RbInO2 (P63/mmc), carriers: electrons by full matrix elements in PBEsol, on HSE06's bands => electron mobility calculated with full electron–phonon matrix elements 160 cm²/(V s)
Sr4BiSbO (I4mm) by DFT-r2SCAN => maximum thickness-extensional electromechanical coupling coefficient k_t² 11.7 %, maximum d_33 over all orientations 22.4 pC/N, e_33,max 1.09 C/m2, max. g_33 over all orientations 125.6 mV m/N, hydrostatic piezoelectric strain constant 12.8 pC/N, orientation-optimized shear piezoelectric coefficient 20.8 pC/N